DFT results

We ran AFQMC on the volume (against r²SCAN) on chalcopyrite MgSnP<sub>2</sub> and found that its volume correction ΔV/V from AFQMC is -1.4 %. When antiperovskite Rb3AuO (Pm-3m) is calculated with AFQMC on the volume (against r²SCAN), the volume correction ΔV/V from AFQMC is -0.8 %.